{"formula": "LiPd", "sg": "P-6m2", "case": "monocrystalline with (0001) top facet, current flow along [11-20], zero surface specularity", "xc": "r2SCAN + a Boltzmann size-effect model", "remark": "not checked against measurements; its bulk resistivity comes from a calculation that missed its lab check", "thin-film resistivity at 295 K and 5 nm thickness [micro-ohm cm]": 4.35, "thin-film resistivity at 295 K and 10 nm thickness [micro-ohm cm]": 3.39, "thin-film resistivity at 295 K and 20 nm thickness [micro-ohm cm]": 2.87}
{"formula": "reactant complex (RC) of the silylation MoI4(g) + SiH4(g) → Mo(SiH3)I3(g) + HI(g)", "case": "S = 1", "xc": "ωB97M-V//ωB97X-D3(BJ)", "remark": "not checked against measurements", "relative enthalpy ΔH at 298 K (isolated reactants taken as zero) [kJ mol⁻¹]": -4.8}
{"formula": "N2H4* dissociation into NH2NH* + H* on the Rh(111) surface at an acac coverage of 1.3 nm⁻²", "case": "1.57 nm² cell, acac: acetylacetonate", "xc": "optB88-vdW//rev-vdW-DF2", "remark": "the same calculation in rev-vdW-DF2 missed its lab check on clean surfaces' barriers; the clean surface's cell may differ in width", "coverage-induced shift of the transition-state energy from its clean-surface value, both relative to the gas phase [eV]": -0.13}
{"formula": "amorphous SiO2 with 4.1 OH per nm²", "case": "reaction O-H* + Si(nBu)(OH)3 → O-Si(nBu)(OH)2* + H2O (Si(nBu)(OH)3 = butyltrihydroxysilane), 1.45 nm² cell", "xc": "r2SCAN+rVV10", "remark": "one patch of a glass that a learned potential made; the slab has a lower form", "H–O separation at the saddle point for the bond that forms [Å]": 1.10, "Si–O separation at the saddle point for the bond that forms [Å]": 2.14, "dTS(O–H) of the bond cleaved in the reaction [Å]": 1.33, "dTS(Si–O) of the bond cleaved in the reaction [Å]": 1.76, "lower bound on ν_imag of the transition state [cm^-1]": 522}
{"formula": "bare Ru(0001)", "case": "reaction Hf(NMe2)4 → C8H23HfN4* + H* (by C-H scission; Hf(NMe2)4 = tetrakis(dimethylamido)hafnium) at a full inhibitor layer of CF3COOH (bound by CF3COOH → C2O2F3* + ½ H2; 6.3 per nm²), less one molecule per cell,, 1.57 nm² cell", "xc": "rev-vdW-DF2//r2SCAN+rVV10", "remark": "not checked against measurements", "saddle-point energy relative to the isolated reactants [eV]": 0.64, "transition-state destabilization by the inhibitor (positive if raised), inhibited minus uninhibited surface at their respective best sites [eV]": 3.47, "reaction energy from the separated reactants to the adsorbed products [eV]": -0.63}
{"formula": "R-stacked bilayer WSe2 sliding from the AbA BcB to the AbA CaC configuration", "case": "biaxial strain ε = +2%, site order: bottom to top, uppercase = anion", "xc": "optB86b-vdW", "remark": "the same calculation in r2SCAN+rVV10 missed its lab check; sensitive to the choice of valence shells", "shear domain wall width (Frenkel-Kontorova model) [nm]": 3.82}
{"formula": "H adsorbed on the Al-terminated (110) surface of θ-CuAl2 (one atom per cell)", "case": "cut with its top layer 1.35 Å above the next (Al) layer, termination variant 1, 163 Å² surface cell", "xc": "r2SCAN", "mean Al-H nearest-neighbour distance for bonds between added atoms and the substrate [Å]": 1.78}
{"formula": "the reaction MoONCl2* → MoONCl* + Cl* on Mo/N-terminated β-Mo2N(001)", "xc": "harmonic transition-state theory on r2SCAN+rVV10//rev-vdW-DF2", "remark": "the same calculation in rev-vdW-DF2 missed its lab check on barriers", "base-10 logarithm of the forward reaction rate constant in s⁻¹ at 200 °C": 11.3, "base-10 logarithm of the forward reaction rate constant in s⁻¹ at 300 °C": 11.6, "base-10 logarithm of the forward reaction rate constant in s⁻¹ at 400 °C": 11.8, "log10(k_rev/s⁻¹) at 300 °C, per site at unit coverages": 11.1}
{"formula": "anatase titanium dioxide", "sg": "I41/amd", "case": "(H_i + N_O) complex, charge 0, atom: N with 1 H at 1.03 Å, 3 Ti at 2.00 to 2.05 Å and 2 O at 2.53 Å, part of the defect", "xc": "r2SCAN ΔSCF", "remark": "such values missed their lab check", "N 1s BE shift referenced to the nitrogen-on-oxygen defect with charge -1 [eV]": 0.74, "initial-state component of the N 1s XPS chemical shift, referenced to nitrogen substituting for oxygen in the -1 charge state [eV]": 0.23, "N 1s XPS shift due to final-state effects (referenced to nitrogen substituting for oxygen in the -1 charge state) [eV]": 0.51}
{"formula": "SrNbO3/t-PbZr0.5Ti0.5O3 (P4mm)/SrNbO3 (001) junction with NbO2-terminated electrodes at zero bias (short circuit)", "case": "17 cation planes thick, ending in PbO, ordered alloy, cubic perovskite SrNbO3 strained to fit the film, abrupt single-domain model", "xc": "r2SCAN+rVV10", "remark": "not checked against measurements; carriers spilled into the film in r2SCAN+rVV10, so barriers and fields reflect a pinned band edge, not the interface", "Pz(E = 0) of the mid-film structure [μC cm⁻²]": 80.5}
{"formula": "the (0001) twin boundary in WC-type TaN", "xc": "PBEsol+SOC + Landauer transport", "remark": "the same calculation in r2SCAN missed its lab check on pure metals' clean boundaries; sensitive to the cell, as the crystal has few channels; may not be converged", "areal resistance [fΩ m²]": 144, "mean electron reflection probability [%]": 66.5, "specific Landauer conductance (per unit area) [×10¹⁵ S/m²]": 0.004620}
{"formula": "hydroxylated m-HfO2(-111) with terminal and bridging OH coverages of 2.3 and 2.3 nm⁻², respectively", "case": "etch step HF(g) → F (on 1 Hf) + H (on 1 O) (HF splitting its H-F bond, starting over Hf and O), surface unit cell of 1.31 nm²", "xc": "ωB97M-V//r2SCAN+rVV10", "remark": "not checked against measurements", "reaction energy with the separated reactants as the zero of energy [eV]": -1.69}
{"formula": "hydrogen substituting for oxygen (H_O) in a-InGaZnO4 at a low density of 4.75 g/cm³", "case": "q = -1, H–Zn = 1.77 Å, H–In = 1.91 Å, nearest O at 2.80 Å from H", "xc": "r2SCAN", "remark": "a learned potential made the glass; this method's wavenumbers just missed their lab check", "highest-frequency H vibrational mode (harmonic) [cm^-1]": 1315, "Bader charge of the hydrogen atom [e]": -0.46}
{"formula": "the gas-phase dissociation InMe(acac) → In(acac) + CH3", "case": "acac: acetylacetonato", "xc": "r2SCAN-D4//ωB97X-D3(BJ)", "remark": "not checked against measurements", "dissociation energy at 0 K [eV]": 0.70}
{"formula": "W (tungsten)", "sg": "Im-3m", "case": "free-standing (110) slab, 0.9 nm thick,, 4-atomic-layer-thick film", "xc": "r2SCAN", "remark": "not checked against measurements", "energy per atom relative to the bulk crystal at 0 K [eV atom⁻¹]": 0.783, "excess energy per unit nominal surface area at 0 K [J/m2]": 3.53}
{"formula": "Pd-doped Cu Σ5 (210)[001] symmetric tilt grain boundary (fcc)", "case": "most stable site, solute coverage of 1 atom per 0.86 nm²", "xc": "r2SCAN", "d_min(Pd-Cu) at the Pd solute [Å]": 2.65, "Bader charge of solute Pd [e]": -0.35, "Voronoi volume VV of solute Pd [Å^3]": 13.9}
{"formula": "gas-phase reaction NiBr2 + SiH4 → NiHBr + SiH3Br", "xc": "ωB97M(2)//PBE0-D3(BJ)", "remark": "not checked against measurements; the saddle lies below the separated products; oxidative addition wasn't searched", "apparent enthalpy barrier of the single step at 298 K, relative to infinitely separated reactants [kJ mol⁻¹]": 61.6}
{"formula": "a-Al2O3 slab with 7.2 surface OH per nm²", "case": "reaction FC6H4NH2* → FC6H4NH2 at a full inhibitor layer of FC6H4NH2 (bound by FC6H4NH2 + OH* → C6H5NF* + H2O; 3.6 per nm²), 1.11 nm² surface unit cell", "xc": "transition-state theory on rev-vdW-DF2//r2SCAN+rVV10", "remark": "r2SCAN+rVV10 missed its lab check on layers' densities and losses; no saddle was found; one patch of a glass that a learned potential made; the loss may only thin the layer; the slab has a lower form; with estimated vibrations", "log₁₀ of the net reaction rate per surface site (s⁻¹) at 150 °C, side reactions ignored": 4.9, "log₁₀ of the net reaction rate per surface site (s⁻¹) at 250 °C, side reactions ignored": 7.6, "log₁₀ of the net reaction rate per surface site (s⁻¹) at 350 °C, side reactions ignored": 9.4, "log₁₀ of the net reaction rate per surface site (s⁻¹) at 450 °C, side reactions ignored": 10.7}
{"formula": "single gas-phase pair of neutral Br and Mo atoms", "case": "lowest-energy state found, with respect to the isolated atoms", "xc": "scalar-relativistic CCSD(T)", "remark": "not checked against measurements", "interaction potential at an internuclear distance of 0.45 Å [eV]": 3129.2, "interaction potential at an internuclear distance of 0.5 Å [eV]": 2248.1, "interaction potential at an internuclear distance of 0.6 Å [eV]": 1201.9, "interaction potential at an internuclear distance of 0.7 Å [eV]": 702.7, "interaction potential at an internuclear distance of 0.8 Å [eV]": 438.5, "interaction potential at an internuclear distance of 0.9 Å [eV]": 281.7}
{"formula": "gas-phase dissociation SeH(NEtMe)⁺ → SeH⁺ + NEtMe", "xc": "ωB97M-V//ωB97X-D3(BJ)", "remark": "not checked against measurements; the ion is at best metastable", "dissociation energy (T = 0 K) [eV]": 4.13}
{"formula": "clean platinum (111) surface", "case": "H2O adsorbed on a full inhibitor layer of (dimethylamino)trimethylsilane (bound by SiMe3(NMe2) → SiC5H14N* + ½ H2; 1.8 per nm²), 1.67 nm² surface unit cell", "xc": "optB88-vdW//r2SCAN+rVV10", "remark": "r2SCAN+rVV10 missed its lab check on layers' densities and losses", "molecular adsorption energy (negative if bound) [eV]": -0.36}
{"formula": "a-In-Ga-O (cation ratio In:Ga = 1:1)", "case": "In atom (bonded to 5 O; 2.57 Å from the defect) at interstitial H (charge -1; as a hydroxyl; nearest metals Ga at 2.5 Å, In at 2.6 Å, Ga at 2.8 Å, In at 3.2 Å and In at 3.3 Å)", "xc": "HSE06 on r2SCAN geometries", "remark": "such values missed their lab check, which had only other elements; a learned potential made the glass; metals trap two of the electrons, and in HSE06 such forms are almost never as stable as charge +1", "¹¹⁵In NMR quadrupolar coupling parameter C_Q [MHz]": -153}
{"formula": "α-AlF3(01-12) at its fivefold site", "case": "reaction AlCl2* + F* + HCl(g) → AlCl3* + HF(g) at a top Al atom (originally bonded to 5 F), 1.92 nm² cell", "xc": "HSE06-D3(BJ)//r2SCAN+rVV10", "remark": "not checked against measurements; a state may be metastable", "ΔE_rxn for the ligand-uptake step [eV]": 1.48}
{"formula": "[Mn(H2O)6]²⁺(aq) + C6H5N3(aq) ⇌ [Mn(C6H5N3)(H2O)5]²⁺(aq) + H2O", "case": "ligand, in any protonation state: benzotriazole", "xc": "PBE0-D3(BJ)/SMD//B3LYP-D4 with no outer waters", "remark": "the same calculation in ωB97M-V/SMD missed its lab check; the method's mean absolute error on like measurements is 8.8 log units", "lg K for complex formation at 25 °C": -0.2}
{"formula": "clean GaN(10-10)", "case": "reaction GeH4(g) → GeH3* + H* (dissociative adsorption; GeH3 goes to the N atom and H to the Ga atom) at two bonded surface atoms (bare Ga and bare N), 1.32 nm² cell", "xc": "ωB97M-V//r2SCAN+rVV10", "remark": "not checked against measurements", "precursor-state adsorption energy before reaction (negative = bound) [eV]": -0.46, "reaction energy with the separated reactants as the zero of energy, to the product [eV]": -2.09, "reaction energy relative to the separated reactants, product at the best site found [eV]": -2.41}
{"formula": "a-In-Ga-O (cation ratio In:Ga = 2:1)", "case": "In atom (neighbours O at 2.05, 2.09, 2.12, 2.20 and 2.22 Å; nearest metal Ga at 3.10 Å), no defects, quench #2", "xc": "LAK ΔSCF on r2SCAN geometries", "remark": "not checked against measurements; a learned potential made the glass", "EB(In 3d) − ⟨EB(In 3d, defect-free film)⟩ [eV]": -0.02}
{"formula": "sinoite (disilicon dinitride oxide)", "case": "O_N defect, charge state -1", "xc": "r2SCAN", "remark": "the vacancy's electrons may be shared out unevenly", "Bader effective charge of an individual Si atom at a distance of 3.4 Å from the defect center [e]": 3.11, "Bader effective charge of an individual N atom at a distance of 3.4 Å from the defect center [e]": -2.31, "Bader effective charge of an individual Si atom at a distance of 4.0 Å from the defect center [e]": 3.12}
{"formula": "Ca-substituted polar orthorhombic HfO2 with Ca on 3.12% of cation sites and 1.56% of the O sites vacant to compensate it", "case": "zero external stress, one Hf31CaO63 SQS supercell, one domain, index 1 for the long axis and 3 for the polar axis, pointing along P relative to fluorite", "xc": "LDA", "remark": "not checked against measurements", "elastic modulus C44 [GPa]": 91, "elastic modulus C55 [GPa]": 93, "elastic modulus C66 [GPa]": 130}
{"formula": "ZB gallium arsenide", "case": "Bi_As defect, best-case growth conditions for incorporation, μ_Bi = 0 eV and μ_As = -0.85 eV with the elemental standard states as zero", "xc": "r2SCAN with HSE06 band edges", "remark": "not checked against measurements", "formation energy (charge 0, Fermi level at VBM) [eV]": 0.50, "formation energy with the Fermi level at midgap [eV]": 0.50}
{"formula": "bimolecular gas-phase exchange WOCl4 + SiH2Cl2 → WH(O)Cl3 + SiHCl3", "xc": "transition-state theory with Eckart tunneling on PW6B95-D3(BJ)//ωB97X-D3(BJ)", "remark": "not checked against measurements", "log10(k∞/cm³ molecule⁻¹ s⁻¹) at 100 °C": -24.6, "log10(k∞/cm³ molecule⁻¹ s⁻¹) at 200 °C": -22.6, "log10(k∞/cm³ molecule⁻¹ s⁻¹) at 300 °C": -21.3, "log10(k∞/cm³ molecule⁻¹ s⁻¹) at 400 °C": -20.4}
{"formula": "a-InGaZnO (In:Ga:Zn = 2:1:3)", "case": "O atom (bonded to 3 In and 1 Zn; 3.75 Å from the defect) at an O vacancy holding two H (charge +2; as one H on metal and a hydroxyl; the missing O was bonded to 1 In and 2 Zn; nearest metals Zn at 1.9 Å, In at 2.2 Å, Zn at 2.4 Å, In at 3.1 Å and Zn at 3.6 Å)", "xc": "HSE06 on r2SCAN geometries", "remark": "such values missed their lab check; a learned potential made the glass", "¹⁷O quadrupole coupling constant (C_Q) [MHz]": -2.13}
{"formula": "gas-phase reaction e + Rh(O)H → RhH + O⁺ + 2e", "xc": "PBE0-D3(BJ)//ωB97X-D3(BJ)", "remark": "not checked against measurements", "0 K thermochemical limit for the reaction [eV]": 17.44}